DFT results

[r²SCAN+SOC] TaMo10 [C2/m], (110) surface, 8.3 Å film: E_vac − EF = 4.1 eV
[LDA (VWN)] Y₂CBr₂ [#166] (remark: doubtful): hole effective mass (harmonic mean over directions) = 0.838 mₑ
[r2SCAN] ZrHf₂Ca₃As₆ [#12], neutral Ca vacancy (V_Ca) (site 1 of 2), cell size N_atoms = 36: average outward movement of the atoms coordinating the defect site = -0.015 Å, largest displacement of a host atom = 0.068 Å
[rev-vdW-DF2] GaPtSi [#129], (100) slab, 10.3-Å-thick slab (remark: doubtful): density of states N(E) averaged over approximately EF ± 0.2 eV = 0.409 states/eV per atom
[PBEsol] LiScC2O6 [R-3], neutral O vacancy, 30-atom cell, from the pure elements: E_f = 4.8 eV
[HSE06] Mg2Cd3S2Se3 [Cm], (010) surface, 6.3 Å film: ionization energy = 6.5 eV
[WC] AlGa₃Ba [#107], (100) slab, 6.8-Å-thick slab: E_vac − EF = 3.6 eV
[optPBE-vdW] Mo₃Ta₃C₄ [#99], neutral Mo vacancy (V_Mo) (site 1 of 3), 40-atom cell, μi = μi(pure element) (remark: doubtful: it includes the strain energy of another functional's geometry): E_f = 2.6 eV
[r2SCAN] BiRuSb [#14]: lattice parameter a = 6.552 Å, cell parameter along the b axis = 6.842 Å, lattice constant c = 6.920 Å, density = 10.49 g/cm^3, average nearest-neighbor distance = 2.672 Å, conventional unit-cell parameter β = 118.2 degrees
[r²SCAN+rVV10] Zn₂Cd₅Se₇ [#160], Se-site Bi (Bi_Se) (site 3 of 7), 1 out of 21: total magnetization of the cell = 1 Bohr magnetons, maximum site-projected spin moment = 0.253 Bohr magnetons
[MS-PBEl] ZnSb₂ [#14] (remark: doubtful: it includes the strain energy of another functional's geometry): E_f = 0.0 eV per atom
[r²SCAN+D3(BJ)-ATM+SOC] TiZr₂N [#194], (112̄0) slab, 7.9-Å-thick slab: E_vac − EF = 3.1 eV